DFT results

* Ag3SbCl2F6 in C2/m, no. 12: r²SCAN Cl NQCC (absolute value) 15.2 MHz, highest ν_NQR(Cl) 8.77 MHz
* Ti3RhPdIn3 in P-6, no. 174: r²SCAN In NQCC (absolute value) 167 MHz, highest ν_NQR(In) 27.5 MHz